Calculated properties

We ran LDA on hexagonal Ni₂In (remark: doubtful: the average over energy may be far from the value at the Fermi level itself, and can even change the other way) and found that its N(E) within ~0.2 eV of EF is 0.690 states/eV per atom. We ran PBE on AlCd₂ (space group I4/mmm) (fixed AlAu₂ cell) and found that its N(E) within ~0.2 eV of EF is 0.375 states/eV per atom. When Sr₂CuBiO₆ (space group Fm3̄m) is calculated with PBE, the N(E) within ~0.2 eV of EF is 0.257 states/eV per atom. We ran PBEsol on CaCuAlSb₂ (space group P3m1) and found that its N(E) within ~0.2 eV of EF is 0.111 states/eV per atom.